formula & case & theory & remark & log10 of the uptake rate on TiN(100) over that on Si$_3$N$_4$ at 150 °C & log10 of the uptake rate on TiN(100) over that on Si$_3$N$_4$ at 250 °C & log10 of the uptake rate on TiN(100) over that on Si$_3$N$_4$ at 350 °C \\
\hline
clean (100) face of TiN versus amorphous Si$_3$N$_4$ carrying 4.3 NH$_2$ and 4.3 NH groups per square nanometer & initial uptake of Co(CO)3(NO) with no inhibitor, precursor gas at 10 Pa & transition-state theory on rev-vdW-DF2//r²SCAN+rVV10 (no better than guessing on published processes) & this method missed its lab check on sticking probabilities; first steps on ideal surfaces, not a film's selectivity; one patch of a glass that a learned potential made; the reference surface relaxed to a lower form; the slab has a lower form; this approach missed its lab check on selectivity; uptake on TiN(100) may be too high & 12.4 & 10.8 & 9.7 \\